Computed values

Formula, Symmetry, Functional, Result
VTi6O12, "R-3, #148", DFT-r2SCAN, density 4.64 g/cm³; energy above competing phases 41 meV/atom; cohesive energy 6.68 eV/atom; states at Fermi level 0.37 per eV per atom
GaPd4Si (001) surface, "Pnma, #62", DFT-r2SCAN, work function 4.60 eV
B2 CdEu, -, DFT-r2SCAN, bulk modulus 34 GPa
Pb3La5 (10-10) surface, "P63/mcm, #193", DFT (LDA), surface energy 0.90 J/m2